| Crystal | Space group | Case | Theory | Unit cell dimension a [Å] | Unit-cell parameter c [Å] | ρ_calc [g/cm³] | Average nearest-neighbour interatomic distance [Å] | d_min(Co–first shell) [Å] | Largest Co–ligand distance in the first coordination shell [Å] |
|---|---|---|---|---|---|---|---|---|---|
| Co2Pt2Ni3Al7 | P4/mmm | +1% biaxial strain in the (001) plane | DFT (PBEsol) | 2.880 | 20.88 | 8.370 | 2.496 | 2.456 | 2.479 |